First-principles data

Q: What does PET-OMAD-S (machine-learned potential) give for BaCa3Pd (Pm-3m) (remark: without LO-TO splitting)?
A: The highest Γ-point phonon frequency is 201 cm-1.